Simulation summary

| crystal | symmetry | functional | remark | result |
|---|---|---|---|---|
| rhombohedral Y8Ge3Te3Se | R-3m, #166 | r2SCAN+rVV10 | - | states at Fermi level with spin-orbit coupling 0.37 per eV per atom |
| monoclinic Ca3Zn4Sn2 | C2/m, #12 | r²SCAN | metallic, and in good metals electrons carry most of the heat | bulk over shear modulus 1.33; longitudinal sound speed 4.21 km/s; transverse sound speed 2.58 km/s; mean sound speed 2.85 km/s; Debye temperature 298 K; minimum lattice thermal conductivity 0.64 W/(m K) |
| BaMnS2 | P4/nmm | r2SCAN+rVV10 | - | quadrupole coupling size (Mn) 0.987 MHz; highest NQR line (Mn) 0.269 MHz |
| orthorhombic CaMgPtIn | Cmc21, #36 | r²SCAN | - | unscreened plasma energy of free electrons 4.13 eV; least unscreened plasma energy over polarisations 2.56 eV; lowest plasmon 11.19 eV; plasmonic quality −ε1/ε2 at 633 nm 0.70; sunlight absorbed by an opaque piece 38 %; daylight through a 10 nm film 38 % |
| rhombohedral La4BiTe3 | R-3m, #166 | r2SCAN+rVV10 | - | unscreened plasma energy of free electrons 3.90 eV; least unscreened plasma energy over polarisations 3.53 eV; lowest plasmon 10.42 eV; sunlight absorbed by an opaque piece 59 %; daylight through a 10 nm film 58 %; width of hyperbolic range 0.00 eV |
| Rb3CePm2Se6 | C2/m | r2SCAN+rVV10 | - | site moments without the 4f moments of Pm (Ce) 1.01 μB |
| tetragonal BaLaNiO4 | I4mm, #107 | r2SCAN+U | - | site moments (Ni) 1.25 μB |
| rhombohedral KAcS2 | R-3m, #166 | r2SCAN+rVV10 | - | electron density of states mass 1.4 m_e; effective density of conduction states at 300 K 4.3e+19 per cm³; distance to the next conduction band 2.07 eV; hole mass 3.2 m_e; hole density of states mass 6.5 m_e; effective density of valence states at 300 K 4.2e+20 per cm³ |